| crystal | space group | case | method | remark | result |
|---|---|---|---|---|---|
| the Al adatom on Al-terminated D022 Al3Hf(101) | - | ideal cut, lowest-energy termination | DFT (PBEsol) | the same calculation in r2SCAN missed its lab check on pure metals' adatoms | migration energy barrier in the [010] direction 0.25 eV; activation energy for diffusion along [010] (formation + migration), stoichiometric crystal at 300 °C 1.13 eV; migration energy barrier transverse to [010] 0.33 eV; activation energy for diffusion perpendicular to [010] (formation + migration), stoichiometric crystal at 300 °C 1.21 eV |
| two-atom system of uncharged Se and Ba in free space | - | head-on impact, CM-frame energies, lowest electronic state obtained | scalar-relativistic Hartree-Fock | not checked against measurements | closest-approach distance at 1 eV 2.163 Å; closest-approach distance at 3 eV 2.056 Å; closest-approach distance at 10 eV 1.838 Å; closest-approach distance at 30 eV 1.562 Å; closest-approach distance at 100 eV 1.233 Å; closest-approach distance at 300 eV 0.943 Å |
| Ge(100)-2×1 saturated with one OH and one H per dimer (OH groups aligned on one side of the row) | - | band of the Si-O stretch of O bonded to Ge and Si (mixed with the Ge-O stretch of O bonded to Ge and Si; one mode per cell) at the reacting site after the step O-H* + SiMe3(NMe2) → O-SiMe3* + HNMe2, cell area 1.3 nm² | rev-vdW-DF2 | not checked against measurements; the product may have lower forms | infrared band strength per cell for out-of-plane polarisation 180 km/mol |
| the gas-phase dissociation NHBr2⁺ → NHBr + Br⁺ | - | - | ωB97M-V//ωB97X-D3(BJ) | not checked against measurements | D(0 K) 4.16 eV |
| ZnTe | F-43m | interstitial Cu | hybrid DFT (HSE06) | - | minimum Cu–Te interatomic distance in charge state +1 2.59 Å |
| Mg-Si co-doped wurtzite AlN with 8.33% Mg and 8.33% Si on the cation sites | - | film orientation (0001), +3% biaxial strain, Al<sub>40</sub>Mg<sub>4</sub>Si<sub>4</sub>N<sub>48</sub> simulation cell, one quasi-random structure | HSE06 on r²SCAN+rVV10 geometries | this method missed its lab check | calculated E<sub>gap</sub> (counting any defect levels) 4.44 eV |
| elementary step SiI<sub>3</sub>CH<sub>3</sub>(ad) → CH<sub>3</sub>(ad) + SiI<sub>3</sub>(ad) on TiSi(210) terminated by Si atoms (axis order b < c < a) | - | - | harmonic transition-state theory on rev-vdW-DF2 | this method missed its lab check on barriers; only an estimate, as no saddle converged; further bonds break past the saddle | log10 of the reactive sticking probability at 300 °C 0.0 |
| otherwise hydrogen-terminated 4H-SiC(000-1) surface | - | reaction H(g) + CH3* → CH4(g) (abstraction by a radical) at a surface C atom, one C neighbour carrying H, 0.98 nm² slab cell | r²SCAN+rVV10 | this method missed its lab check on barriers | ΔE‡ relative to the adsorbed reactants 0.95 eV; saddle-point energy relative to the reactant asymptote 0.92 eV; E<sub>a</sub>,rev (from adsorbed products) 2.13 eV; overall E<sub>a</sub> (max. rise from any state to a later state, incl. desorption) 0.95 eV |
| zeta-Nb<sub>2</sub>O<sub>5</sub> | - | As replacing Nb (As<sub>Nb</sub>), μ<sub>i</sub> = μ<sub>i</sub>(pure element) for every species | rev-vdW-DF2 with HSE06 band edges | not checked against measurements | ΔH<sub>f</sub> (E<sub>F</sub> = E<sub>VBM</sub> + E<sub>g</sub>/2) 6.34 eV; most stable charge state with the Fermi level at midgap 0.00 e |
| Hf<sub>0.5</sub>Zr<sub>0.5</sub>O<sub>2</sub> (Pca2₁) doped with Ge at 6.25% of the cation sublattice | - | (111) epitaxial film, biaxial strain of +1%, alloy modelled by one Hf<sub>15</sub>Zr<sub>15</sub>Ge<sub>2</sub>O<sub>64</sub> SQS, spatially uniform switching where the spacer layers turn polar and the polar layers turn into spacers | DFT (r2SCAN) | not checked against measurements | energy of the switched state referenced to the as-built state, dopants staying on the same sites 0.3 meV per formula unit; spontaneous polarisation along c, taken as half the switched charge 38.2 μC/cm2 |
| CoSi<sub>2</sub> | Fm-3m | P replacing Co (P<sub>Co</sub>) | RPBE + defect scattering theory | not checked against measurements | dρ_0/dc (c → 0) 10.2 μΩ cm per at.% |
| amorphous InGaZnO4 of low density (4.75 g/cm³) | - | O atom (bonded to 2 In and 1 Zn; 2.78 Å from the defect) at an O vacancy holding two H (charge 0; as two H on metals; the missing O was bonded to 2 In, 1 Ga and 1 Zn; nearest metals Zn at 2.0 Å, Ga at 2.4 Å, In at 2.5 Å, In at 2.5 Å and Ga at 3.3 Å) | HSE06 on r²SCAN geometries | such values missed their lab check; a learned potential made the glass | ¹⁷O C_Q 5.25 MHz |